First-principles data

At the r²SCAN with spin–orbit coupling level, C22H14 (space group P21) shows a valence spin splitting of 0.00 meV and a conduction spin splitting of 0.00 meV.
According to r2SCAN, La2Au3Ga (space group Imm2) has a states at Fermi level with spin-orbit coupling of 0.72 per eV per atom.
At the r2SCAN level, Th6Mn23-type Y6Fe23 (space group Fm-3m) shows an interband ε2 (3 eV) of 16 and an interband ε2 (5 eV) of 6.2.
According to r2SCAN, Pd3ScS4 (space group Pm-3n) has a field gradient Vzz (Sc) of 0.00 ×10²¹ V/m², a field gradient Vzz (S) of -7.10 ×10²¹ V/m², a field gradient's asymmetry (S) of 0.00, a quadrupole coupling size (S) of 11.9 MHz and a highest NQR line (S) of 5.96 MHz.